Computed values

## monoclinic HfO₂ (space group P2₁/c), complex of a fluorine-for-oxygen substitution and a niobium-for-hafnium substitution, charge 0, spin 1, on the O site with 3 Hf at a mean 2.08 Å, about C1 symmetry, nucleus: O with 3 Hf at 2.12 to 2.24 Å and 1 Nb at 2.21 Å, 2.21 Å from the atom with the most spin
HSE06 results
principal ¹⁷O hyperfine value (smallest in size): 1.00 MHz
principal ¹⁷O hyperfine value (middle in size): 4.11 MHz
principal ¹⁷O hyperfine value (largest in size): -4.25 MHz
core-polarization part of the isotropic ¹⁷O hyperfine coupling: 1.31 MHz

## rutile SnO₂, arsenic-for-oxygen substitution, q = +3, As relaxed off-site to a vacancy–interstitial-like geometry, no electron–phonon scattering, defect density 1e20 cm⁻³, isotropic average
r2SCAN + T-matrix and Boltzmann transport results
remark: this method missed its lab check on dopants that give free carriers; the defect's scattering is probably a little low
lattice thermal conductivity at 300 K (with only the defect's force-constant change): 22.2 W/(m K)

## amorphous ZnSnO3, reaction Sn-O + H2 → Sn-H + H-O of one molecule with one Sn-O bond, lowest found in a search over such bonds
rev-vdW-DF2 on r2SCAN+rVV10 geometries results
remark: the same calculation in r2SCAN+rVV10 missed its lab check on reaction energies; a learned potential made the glass; the search is unsure in glasses with a metal; reducing the cations instead may be far more favourable; the attacked bond doesn't fully break
reaction energy (from the free gas and the empty glass, negative if favourable): 0.14 eV

## the gas-phase reaction Ti(OMe)3(OtBu) → Ti(OMe)3 + OtBu
PBE0-D3(BJ) results
remark: not checked against measurements
reaction entropy at 298 K and 1 bar: 192 J/(mol K)